SevenNet-l3i5 (machine-learned potential) run on Al1 Ru3 Ti2 (space group P4/mmm, no. 123), (001)-plane biaxial strain: +3.6% finished: lowest Γ-point phonon frequency excluding acoustic modes (imaginary reported as negative) = 94.11 cm-1
MACE-MPA-0 (machine-learned potential) run on B1 Ba1 Cu1 Se3 (space group C2/m, no. 12) finished: lowest Γ-point phonon frequency excluding acoustic modes (imaginary reported as negative) = 22.29 cm-1